AlHfAu$_{2}$ (Fm$\bar{3}$m, No. 225); r2SCAN; net spin moment 0.00 Bohr magnetons per atom
Sn$_{2}$ZnCdSb$_{4}$ (I$\bar{4}$, No. 82); r2SCAN+rVV10; net spin moment 0.00 Bohr magnetons per atom
CdAsP (Pna2$_{1}$, No. 33); r2SCAN+rVV10; net spin moment 0.00 Bohr magnetons per atom
potassium metaarsenate (P2$_{1}$2$_{1}$2$_{1}$, No. 19); r2SCAN; net spin moment 0.00 Bohr magnetons per atom